Calculated properties

| Compound | Symmetry | System | Theory | Remark | Result |
|---|---|---|---|---|---|
| wurtzite aluminum nitride | P6$_{3}$mc, no. 186 | silicon-zinc pair ($\mathrm{Si_{Al}}$–$\mathrm{Zn_{Al}}$), charge +1, spin 1/2, about C1 symmetry, nucleus: N with 3 Al at 1.85 to 1.89 Å and 1 Zn at 1.95 Å, 3.28 Å from the atom with the most spin | PBEsol on HSE06 geometries | - | isotropic hyperfine parameter A$_{iso}$ of ¹⁴N 1.99 MHz; axial part b of the ¹⁴N hyperfine interaction (A∥ = a$_{iso}$ + 2b) 3.93 MHz; C$_{Q}$(¹⁴N) 1.14 MHz; spin-up minus spin-down electron count in the atom's Voronoi cell 0.078 electrons |
| wurtzite gallium nitride | - | tin-vacancy pair ($\mathrm{Sn_{Ga}}$–$\mathrm{V_{Ga}}$), charge 0, spin 1, about Cs symmetry, nucleus: N with 3 Ga at 1.92 to 1.93 Å, with the most spin, mean of 2 alike | r²SCAN on HSE06 geometries | in a test radical the isotropic part was over 25% off the all-electron value | isotropic hyperfine parameter A$_{iso}$ of ¹⁴N 30.5 MHz; axial part b of the ¹⁴N hyperfine interaction (A∥ = a$_{iso}$ + 2b) 18.7 MHz |
| h-boron nitride | P6$_{3}$/mmc, no. 194 | oxygen-silicon pair ($\mathrm{O_{N}}$–$\mathrm{Si_{B}}$), at the measured lattice, charge +1, spin 1/2, about Cs symmetry, nucleus: N with 3 B at 1.45 to 1.46 Å, 2.91 Å from the atom with the most spin | r²SCAN on HSE06 geometries | in a test radical the isotropic part was over 25% off the all-electron value | isotropic hyperfine parameter A$_{iso}$ of ¹⁴N 20.1 MHz; axial part b of the ¹⁴N hyperfine interaction (A∥ = a$_{iso}$ + 2b) 5.35 MHz |